Computed values

| Compound | Space group | Theory | Result |
|---|---|---|---|
| Pd4PbAs3 (101) surface | Imm2, orthorhombic | the study of adsorption in HSE06 (starting from r2SCAN's structures) | HSE06 adsorption energy of CO -0.56 eV |
| Sc5As2Se2 | Cmce | r²SCAN | G-modulus 43 GPa; Young's modulus of elasticity 109 GPa |